Calculated properties

Calculations on a vacuum-separated ZrO₂ (111) slab containing 5 cation layers and constructed from the monoclinic structure (space group P21/c) (with 1 × (O replaced by 2 Cl) on each face per 49 Å² cell) with one-shot HSE06 on r2SCAN+rVV10 orbitals and geometries (remark: not checked against measurements; the k-mesh can miss a band edge) yield an electron affinity from the bulk band edge for the surface with the higher vacuum level of 4.00 eV and a bulk-referenced electron affinity (lower-vacuum-level side) of 3.63 eV. Calculations on a substrate-free Hf₀.₅Zr₀.₅O₂ film with a thickness of 8 cation layers, cut parallel to the (101) plane of the polar Pca21 crystal (polar axis c, Hf and Zr in alternate planes, with 1 × (O replaced by N on the positive face and O replaced by F on the negative face) per 37 Å² cell) with HSE06 on r2SCAN+rVV10 geometries (remark: not checked against measurements; the k-mesh can miss a band edge) yield a depth of the bulk conduction band minimum below the vacuum level of the positive polar face of 1.90 eV and an E_ea relative to the bulk conduction-band edge (negatively polarised face) of 2.50 eV. With one-shot HSE06 on r2SCAN+rVV10 orbitals and geometries, we obtain for a slab model of the tetragonal HfO₂ (110) surface (P42/nmc, free-standing, 6 cation layers) (indexed on a 3.6 × 3.6 × 5.2 Å cell, with 2 HCl taken up on each face per 26 Å² cell) (remark: not checked against measurements; it may have no barrier to the lower form; sensitive to the arrangement of H; only metastable; the k-mesh can miss a band edge) a χ (bulk CBM, two-surface average) of 3.27 eV. Calculations on an unsupported (0001) nanosheet of 4 cation layers taken from the wurtzite polymorph of ZnO (P6_3mc) (2×2 cell, with 2 × (F⁻ added on the positive face and H⁺ added on the negative face) per 36 Å² cell) with one-shot HSE06 on r2SCAN+rVV10 orbitals and geometries (remark: not checked against measurements; sensitive to the arrangement of H; the k-mesh can miss a band edge) yield a depth of the bulk conduction band minimum below the vacuum level of the positive polar face of 5.31 eV and an E_ea relative to the bulk conduction-band edge (negatively polarised face) of 3.44 eV. Calculations on a free-standing brookite TiO₂(100) slab with 6 cation layers (indexed on a 9.2 × 5.4 × 5.1 Å cell, in-plane lattice relaxed, with areas as cut, bare) with HSE06 on r2SCAN+rVV10 geometries (remark: not checked against measurements; the k-mesh can miss a band edge) yield a χ (bulk CBM, two-surface average) of 5.01 eV. Calculations on a (100)-cut slab of alpha-PbO₂-type SnO₂ (Pbcn) with 8 cationic layers and vacuum on both sides (indexed on a 4.7 × 5.7 × 5.2 Å cell, bare) with one-shot HSE06 on r2SCAN+rVV10 orbitals and geometries (remark: not checked against measurements; a one-shot gap may be too wide; the k-mesh can miss a band edge) yield an electron affinity E_vac − E_C (avg. of both sides) of 6.44 eV and a calculated energy band gap (counting any surface states) of 2.69 eV.